We ran RPBE on TiV2Ru5Ge2(0001) surface (R-3m) and found that its adsorption energy of atomic nitrogen at the GGA-RPBE level is -0.93 eV.